Simulation summary

Formula & Symmetry & System & Functional & Remark & Result \\
\hline
gaseous Ru(C2H4)(CO)2 & - & name: dicarbonyl(ethylene)ruthenium & binary-encounter-Bethe (BEB) theory on Hartree-Fock orbitals with an ωB97M-V threshold & not checked against measurements; Hartree-Fock's electronic state may differ from DFT's & peak electron-impact TICS 15.9 Å²; position of the maximum in the electron ionisation cross-section 82 eV \\
amorphous In-Ga-Zn oxide (In:Ga:Zn = 4:1:1) & - & In atom (bonded to 5 O; 3.68 Å from the defect) at interstitial H (charge -1; as H on metal; nearest metals Zn at 1.7 Å, In at 2.1 Å, Ga at 2.2 Å, In at 3.2 Å and In at 3.7 Å) & HSE06 on r2SCAN geometries & such values missed their lab check, which had only other elements; a learned potential made the glass; usually not the lowest form at this charge; includes a lasting rearrangement of the glass & C_Q (e²qQ/h) of ¹¹⁵In -153 MHz \\
freestanding (101)-oriented tetragonal Hf₀.₅Zr₀.₅O₂ (P42/nmc) thin film with a thickness of 3 cation layers & - & hkl for a 3.6 × 3.6 × 5.2 Å cell, Hf/Zr planes alternating, 4 × (O → 2 F) per face per 45 Å² & r2SCAN+rVV10 & not checked against measurements; the film left that phase as it relaxed, and what it became depends on the search; the phase may yet survive in DFT & average bond length in cation layer 1 from the surface with the higher vacuum level 2.103 Å; average bond length in cation layer 2 from the surface with the higher vacuum level 2.119 Å; average bond length in cation layer 3 from the surface with the higher vacuum level 2.106 Å \\
TiZrPb₂O₆ & No. 160 & P dopant on a Ti site & r2SCAN with HSE06 band edges & such peaks were too low in GaN; this method missed its lab check on levels & photoluminescence peak energy for radiative recombination of a valence-band hole with the defect in charge state -1 1.06 eV \\
clean TiN (100) facet & - & reaction [C4H12NSi]* + Zr(NMe2)4 → NMe2* + [C4H12NSi]Zr(NMe2)3* (Zr(NMe2)4 = tetrakis(dimethylamido)zirconium) at a full inhibitor layer of bis(dimethylamino)dimethylsilane (bound by SiMe2(NMe2)2 → SiC4H12N* + C2H6N*; 1.1 per nm²), cell footprint 1.78 nm² & r2SCAN+rVV10 & not checked against measurements; a higher saddle may lie on the way; from a constrained structure, not a true saddle & ΔE‡ relative to the separated reactants 1.96 eV; Ea from the adsorbed state 2.83 eV \\
amorphous In-Ga mixed oxide with a molar In-to-Ga ratio of 1:1 & - & Ga atom (bonded to 4 O; 3.34 Å from the defect) at an O vacancy (charge +2; the missing O was bonded to 2 In and 1 Ga; nearest metals In at 2.1 Å, Ga at 2.5 Å, In at 2.6 Å, In at 3.2 Å and In at 3.3 Å) & LAK on r2SCAN geometries & such values missed their lab check; a learned potential made the glass; includes a lasting rearrangement of the glass & quadrupole interaction constant C_Q of the ⁷¹Ga nucleus 10.4 MHz \\
amorphous Al2O3 & - & reaction Al-O + HF → Al-F + H-O of one molecule with one Al-O bond, at one 1.85 Å bond picked for a low transition state, with the attacked Al bonded to 5 O, and the leaving O to 3 Al at angles of 92° and 145° to the bond & rev-vdW-DF2 on r2SCAN+rVV10 geometries & not checked against measurements; a learned potential made the glass; the search is unsure in glasses with a metal & pre-reactive complex energy relative to the separated reactants (free molecule and empty glass) -0.37 eV \\
amorphous multicomponent oxide with In, Ga and Zn cations in a mole ratio of 3:2:1 & - & Ga atom (bonded to 4 O; 2.96 Å from the defect) at interstitial H (charge -1; as H on metal; nearest metals In at 1.9 Å, In at 2.0 Å, Ga at 2.8 Å, Ga at 3.0 Å and In at 3.5 Å) & r2SCAN & such values missed their lab check; a learned potential made the glass; the structure isn't a minimum in HSE06; usually not the lowest form at this charge & quadrupole interaction constant C_Q of the ⁷¹Ga nucleus -24.6 MHz; electric field gradient asymmetry parameter 0.61 \\
bilayer WS₂ on monolayer MoS₂ with the stacking sequence AbA/CaC/AbA & - & registry given bottom first, anions in caps, strained to a shared lattice constant a & r2SCAN+rVV10 & not checked against measurements & interplanar spacing across the van der Waals gap between layers 1 and 2 from the bottom 3.114 Å; interplanar spacing across the van der Waals gap between layers 2 and 3 from the bottom 3.132 Å \\
monoclinic HfO₂ & No. 14 & Mn dopant on a Hf site, lowest-energy structure taken separately for each charge & r2SCAN & the supercell may bias an open shell's anisotropy; not checked against measurements & dE_f/dε_∥ ((001) biaxial strain, tension positive, charge state -1, EF = E_VBM) 22 meV/%; strain derivative of the defect formation energy under uniaxial tension along [100], charge state -1, Fermi level at the VBM -35 meV/% \\
outward diffusion of B at the Ru(0001) surface & - & 1.7 B atoms/nm², from its most stable site 2.15 to 4.3 Å deep to that up to 2.15 Å deep & RPBE + harmonic transition-state theory on rescaled rev-vdW-DF2 geometries and vibrations & not checked against measurements & common logarithm of the first-order rate constant (s⁻¹) at 200 °C -8.1; common logarithm of the first-order rate constant (s⁻¹) at 300 °C -4.4; common logarithm of the first-order rate constant (s⁻¹) at 400 °C -1.8 \\
reaction MoH(Cp)* → MoH* + (Cp)* on Mo(110) & - & - & harmonic transition-state theory on optB88-vdW//rev-vdW-DF2 & the same calculation in rev-vdW-DF2 missed its lab check on barriers & log10 kf(200 °C) in s⁻¹ 8.9; log10 kf(300 °C) in s⁻¹ 9.6; log10 kf(400 °C) in s⁻¹ 10.1; log10 of the backward rate constant in site⁻¹ s⁻¹ at 300 °C and unit coverages 11.3 \\